Simulation summary

r²SCAN+rVV10 with HSE06 band edges gives the rhombohedral CuAlO2(01-12)/InGaP2(100) [zincblende (110)] heterointerface a VBM of CuAlO2 relative to InGaP2 of -0.66 eV and a CBM of CuAlO2 relative to InGaP2 of 1.06 eV.
r²SCAN+rVV10 with HSE06 band edges gives the ZnSnAs2(100)/GaAs(100) heterointerface, coincidence cell 2 (remark: not checked against measurements) a VBM of ZnSnAs2 relative to GaAs of 0.08 eV and a CBM of ZnSnAs2 relative to GaAs of -0.58 eV.
r²SCAN+rVV10 with HSE06 band edges predicts that the SrMg2As2(0001)/Ga2AsP(100) [zincblende (110)] heterointerface has a VBM of SrMg2As2 relative to Ga2AsP of -0.32 eV and a CBM of SrMg2As2 relative to Ga2AsP of -0.22 eV.
r²SCAN+rVV10 with dielectric-dependent hybrid r²SCAN band edges gives the AlSb(110)/CdSnAs2(110) heterointerface, coincidence cell 4 (remark: this method missed its lab check) a VBM of AlSb relative to CdSnAs2 of 0.13 eV and a CBM of AlSb relative to CdSnAs2 of 1.62 eV.
r²SCAN+rVV10 with HSE06 band edges predicts that the HgCdTe2(112) [zincblende (110)]/AgAlSe2(101) heterointerface has a VBM of HgCdTe2 relative to AgAlSe2 of 0.85 eV and a CBM of HgCdTe2 relative to AgAlSe2 of -1.03 eV.
r²SCAN+rVV10 with HSE06 band edges gives the AlN(11-20)/ilmenite-type CaSnO3(0001) heterointerface a VBM of AlN relative to CaSnO3 of 1.69 eV and a CBM of AlN relative to CaSnO3 of 2.53 eV.
r²SCAN+rVV10 with HSE06 band edges predicts that the AlInP2(100) [zincblende (110)]/LuN(100) heterointerface has a VBM of AlInP2 relative to LuN of 0.22 eV and a CBM of AlInP2 relative to LuN of 1.35 eV.
DFT-HSE06 gives P-4m2 Si3Ge(112) [diamond structure (110)] on P-4m2 InGaP2(112) [zincblende (110)] (remark: not checked against measurements) a VBM of Si3Ge relative to InGaP2 of 0.37 eV and a CBM of Si3Ge relative to InGaP2 of -0.59 eV.
r²SCAN+rVV10 predicts that the CuGaTe2(110)/AgInSe2(110) heterointerface (remark: not checked against measurements) has a VBM of CuGaTe2 relative to AgInSe2 of 0.81 eV and a CBM of CuGaTe2 relative to AgInSe2 of 1.08 eV.
r²SCAN+rVV10 with HSE06 band edges gives F-43m AlP(110) on F-43m HfPdSn(110) a VBM of AlP relative to HfPdSn of -1.31 eV and a CBM of AlP relative to HfPdSn of 0.38 eV.
r²SCAN+rVV10 with HSE06 band edges predicts that the Ba2HfS4(001)/KPrS2(0001) heterointerface (remark: 4f levels left out) has a VBM of Ba2HfS4 relative to KPrS2 of -1.44 eV and a CBM of Ba2HfS4 relative to KPrS2 of -2.89 eV.
r²SCAN+rVV10 with HSE06 band edges predicts that the orthorhombic BaTiO3(100)/HfPdSn(100) heterointerface has a VBM of BaTiO3 relative to HfPdSn of -3.41 eV and a CBM of BaTiO3 relative to HfPdSn of -0.47 eV.
r²SCAN+rVV10 with HSE06 band edges predicts that the Cr2O3(0001)/BaSnF6(11-20) heterointerface has a VBM of Cr2O3 relative to BaSnF6 of 5.40 eV and a CBM of Cr2O3 relative to BaSnF6 of 2.19 eV.
r²SCAN+rVV10 with HSE06 band edges predicts that the CaO(100)/Ba2ZrS4(001) heterointerface has a VBM of CaO relative to Ba2ZrS4 of -1.18 eV and a CBM of CaO relative to Ba2ZrS4 of 2.77 eV.
r²SCAN+rVV10 with HSE06 band edges gives I4/mmm CaO2(001) on Pnma GeS(100) a VBM of CaO2 relative to GeS of -1.20 eV and a CBM of CaO2 relative to GeS of 2.23 eV.
DFT-HSE06 gives the ZnSnAs2(101)/ZnGeAs2(101) heterointerface, coincidence cell 2 (remark: not checked against measurements) a VBM of ZnSnAs2 relative to ZnGeAs2 of 0.03 eV and a CBM of ZnSnAs2 relative to ZnGeAs2 of -0.36 eV.
r²SCAN+rVV10 with HSE06 band edges predicts that the NiTiO3(10-11)/Ba2ZrS4(001) heterointerface has a VBM of NiTiO3 relative to Ba2ZrS4 of -0.87 eV and a CBM of NiTiO3 relative to Ba2ZrS4 of 1.94 eV.
r²SCAN+rVV10 with HSE06 band edges gives the InP(110)/LaYO3(100) heterointerface a VBM of InP relative to LaYO3 of 2.07 eV and a CBM of InP relative to LaYO3 of -2.90 eV.
r²SCAN+rVV10 with HSE06 band edges gives the cubic SrZrO3(100)/Na3P(0001) heterointerface a VBM of SrZrO3 relative to Na3P of -2.31 eV and a CBM of SrZrO3 relative to Na3P of 1.38 eV.
r²SCAN+rVV10 with HSE06 band edges predicts that the TiS3(001)/AlSb(110) heterointerface has a VBM of TiS3 relative to AlSb of -0.02 eV and a CBM of TiS3 relative to AlSb of -0.49 eV.
r²SCAN+rVV10 with HSE06 band edges gives the HfO2(010) [Pbca]/PrN(100) heterointerface (remark: 4f levels left out) a VBM of HfO2 relative to PrN of -2.27 eV and a CBM of HfO2 relative to PrN of 3.32 eV.
r²SCAN+rVV10 with HSE06 band edges predicts that the AlF3(10-14)/As2S3(010) heterointerface has a VBM of AlF3 relative to As2S3 of -7.23 eV and a CBM of AlF3 relative to As2S3 of 0.81 eV.
r²SCAN+rVV10 with HSE06 band edges gives the SrN2O6(100)/HgCdO2(11-1) heterointerface a VBM of SrN2O6 relative to HgCdO2 of -2.85 eV and a CBM of SrN2O6 relative to HgCdO2 of 1.08 eV.
r²SCAN+rVV10 with HSE06 band edges predicts that the Y2GeO5(20-1)/ZrCl2(0001) heterointerface has a VBM of Y2GeO5 relative to ZrCl2 of -2.88 eV and a CBM of Y2GeO5 relative to ZrCl2 of 1.61 eV.
r²SCAN+rVV10 with HSE06 band edges predicts that P63/mmc InSe(0001) on F-43m ZnSe(111)A has a VBM of InSe relative to ZnSe of -0.66 eV and a CBM of InSe relative to ZnSe of -1.88 eV.
r²SCAN+rVV10 with HSE06 band edges predicts that the Er2O2Se(0001)/PdSe(100) heterointerface (remark: 4f levels left out) has a VBM of Er2O2Se relative to PdSe of 0.21 eV and a CBM of Er2O2Se relative to PdSe of 2.28 eV.
r²SCAN+rVV10 with HSE06 band edges predicts that the TiPtGe(100)/RuAs2(101) heterointerface has a VBM of TiPtGe relative to RuAs2 of -0.04 eV and a CBM of TiPtGe relative to RuAs2 of 0.47 eV.
r²SCAN+rVV10 with HSE06 band edges gives the RbErO2(0001)/ZrCl2(0001) heterointerface (remark: 4f levels left out) a VBM of RbErO2 relative to ZrCl2 of 0.29 eV and a CBM of RbErO2 relative to ZrCl2 of 4.01 eV.
r²SCAN+rVV10 with HSE06 band edges predicts that the Mg2Si(110)/KAgO(101) heterointerface has a VBM of Mg2Si relative to KAgO of 2.01 eV and a CBM of Mg2Si relative to KAgO of -0.42 eV.
r²SCAN+rVV10 with HSE06 band edges gives the OsAl2(101)/Mg3P2(110) heterointerface a VBM of OsAl2 relative to Mg3P2 of 1.51 eV and a CBM of OsAl2 relative to Mg3P2 of 0.31 eV.
r²SCAN+rVV10 with HSE06 band edges predicts that the Ga7Te10(01-12)/InGaAs2(112) [zincblende (110)] heterointerface has a VBM of Ga7Te10 relative to InGaAs2 of -0.39 eV and a CBM of Ga7Te10 relative to InGaAs2 of 0.53 eV.
r²SCAN+rVV10 with dielectric-dependent hybrid r²SCAN band edges gives the Ga2AsP(100) [zincblende (110)]/AlGaAs2(100) [zincblende (110)] heterointerface (remark: not checked against measurements) a VBM of Ga2AsP relative to AlGaAs2 of 0.09 eV and a CBM of Ga2AsP relative to AlGaAs2 of 0.08 eV.